{"formula": "(CH3)2NNH2 on the (0001) face of ruthenium precovered by N,N′-dimethylacetamidinate at 3.1 per nm²", "case": "1.59 nm² cell, Me-amd: N,N'-dimethylacetamidinate", "xc": "optB88-vdW//rev-vdW-DF2", "remark": "the same calculation in rev-vdW-DF2 missed its lab check on clean surfaces; the clean surface's cell may differ in width", "change in adsorption energy relative to the clean surface (positive = weaker binding) [eV]": 1.37}